Simulation summary

Within r2SCAN+rVV10, Ba<sub>15</sub>MnP<sub>48</sub> (P1, no. 1) is found to have an energy of formation of -0.78 eV/atom.
Ba<sub>4</sub>LaAu<sub>7</sub>F<sub>32</sub> (P1, no. 1) was studied in r2SCAN, where its energy of formation equals -2.36 eV/atom.
Within r2SCAN, YTa<sub>3</sub>O<sub>9</sub> (P2<sub>1</sub>, no. 4) is found to have an energy of formation of -3.31 eV/atom.
Y3BiS6 (P21) was studied in r2SCAN, where its energy of formation equals -1.89 eV/atom.
Within r2SCAN, tetragonal Cd<sub>3</sub>P<sub>2</sub> is found to have an energy of formation of -0.15 eV/atom. Experimentally, it has a formation enthalpy of -27.4 kcal/mol, or -0.238 eV/atom (298 K).
MgAg<sub>5</sub> (P-62m, no. 189) was studied in r2SCAN, where its energy of formation equals -0.08 eV/atom.
PrIrI (P-3m1) was studied in r2SCAN+rVV10, where its energy of formation equals -1.19 eV/atom.
Sc6Ni2Ge (P-62m) was studied in r2SCAN, where its energy of formation equals -0.38 eV/atom.
Within r2SCAN, LaZrPt (Pnma) is found to have an energy of formation of -0.86 eV/atom.
Bi12Sc11InO48 (C2) was studied in r2SCANh, where its energy of formation equals -2.06 eV/atom.
KCuHfS<sub>3</sub> (Cmcm, no. 63) was studied in HSE06, where its energy of formation equals -1.43 eV/atom.
Zr<sub>16</sub>CrAs<sub>15</sub> (Im-3m, no. 229) was studied in r2SCAN, where its energy of formation equals -1.15 eV/atom.
MnFeCo<sub>2</sub> (P4/mmm, no. 123) was studied in r2SCAN, where its energy of formation equals -0.20 eV/atom.
Sr<sub>2</sub>CeO<sub>4</sub> (Pbam, no. 55) was studied in r2SCAN, where its energy of formation equals -3.33 eV/atom.
Within r2SCAN, Mg2TaIr3 (P-3m1) is found to have an energy of formation of -0.66 eV/atom.
Within r2SCAN, Zr<sub>2</sub>Cl (P-3m1, no. 164) is found to have an energy of formation of -0.63 eV/atom.
Within r2SCAN, Hf5NbN6 (C2/m) is found to have an energy of formation of -1.78 eV/atom.
Within r2SCAN, Sc<sub>3</sub>Ni<sub>7</sub>Si<sub>4</sub> (C2/m, no. 12) is found to have an energy of formation of -0.74 eV/atom.
Sr<sub>3</sub>Bi<sub>2</sub>O (Pbam, no. 55) was studied in r2SCAN, where its energy of formation equals -1.61 eV/atom.
Tl<sub>2</sub>ThTe<sub>3</sub> (C2/m, no. 12) was studied in r2SCAN+rVV10, where its energy of formation equals -0.93 eV/atom.
Within HSE06, monoclinic SmNbO<sub>4</sub> is found to have an energy of formation of -3.27 eV/atom.
ZrPdCu (I4mm, no. 107) was studied in r2SCAN, where its energy of formation equals -0.51 eV/atom.
MnNiSi (Pnma, no. 62) was studied in r2SCAN, where its energy of formation equals -0.53 eV/atom.
Within r2SCAN, antifluorite Mg<sub>2</sub>C is found to have an energy of formation of 0.16 eV/atom.